| Crystal | Functional | Result |
|---|---|---|
| I4̄ Ni₃P(110)/I4/mcm CoSn₂(101) | r²SCAN+rVV10 | work of separation 2.00 J m⁻²; shortest interatomic distance across the interface 2.25 Å; contact potential difference (CPD) 0.46 eV |
| I-42d CuGaTe2(110) on P-4m2 InGaAs2(100) [zincblende (110)] | r²SCAN+rVV10 | work of separation 1.23 J m⁻²; shortest interatomic distance across the interface 2.33 Å; interface dipole barrier -0.11 eV |